Computed values

Crystal, Space group, System, Functional, Result
brownmillerite Sr2In2O5, Ima2, +2% uniaxial strain along [001], r2SCAN meta-GGA, longest distance from In to its first shell of neighbours 2.252 Å; mean transverse strain -0.544 %
As4 Ga1 In4 P1, "Imm2, no. 44", uniaxially strained by -2.4% along [010], r2SCAN meta-GGA, longest distance from In to its first shell of neighbours 2.628 Å; mean transverse strain 0.626 %
InSb-IV, Cmcm, +1.2% uniaxial strain along [100], DFT (PBEsol), longest distance from In to its first shell of neighbours 3.516 Å; mean transverse strain -0.095 %
Br2 Cs1 I4 In2 Y1, "P1, no. 1", uniaxially strained by -1% along [001], DFT (PBEsol), longest distance from In to its first shell of neighbours 3.465 Å; mean transverse strain 0.321 %
Al1 As3 Ga1 In2 P1, "Cm, no. 8", (001) plane strained biaxially by +1%, HSE06 hybrid DFT, longest distance from In to its first shell of neighbours 2.662 Å; strain normal to the (001) plane -0.793 %
Al1 In3 P3 Sb1, "Pm, no. 6", uniaxially strained by +1.2% along [100], r2SCAN meta-GGA, longest distance from In to its first shell of neighbours 2.793 Å; mean transverse strain -0.402 %
In4 Sn1, "C2/m, no. 12", (001) plane strained biaxially by +0.75%, r2SCAN meta-GGA, longest distance from In to its first shell of neighbours 3.751 Å; strain normal to the (001) plane -0.517 %
In2AlGaAs2Sb2, Pm, +3% biaxial strain in the (001) plane, r2SCAN meta-GGA, longest distance from In to its first shell of neighbours 2.830 Å; strain normal to the (001) plane -1.607 %
As1 In3 S3, "Cm, no. 8", uniaxially strained by +1.5% along [001], HSE06 hybrid DFT, longest distance from In to its first shell of neighbours 2.636 Å; mean transverse strain -0.282 %
InGa2AlAs4, Pmm2, +0.8% biaxial strain in the (100) plane, HSE06 hybrid DFT, longest distance from In to its first shell of neighbours 2.621 Å; strain normal to the (100) plane -0.442 %
B1 Ga2 In1 Sb4, "Pm, no. 6", (001) plane strained biaxially by +2%, r2SCAN meta-GGA, longest distance from In to its first shell of neighbours 2.806 Å; strain normal to the (001) plane -0.972 %
Al2 Ga1 In1 P2 Sb2, "P2, no. 3", (001) plane strained biaxially by +1.2%, HSE06 hybrid DFT, longest distance from In to its first shell of neighbours 2.751 Å; strain normal to the (001) plane -1.143 %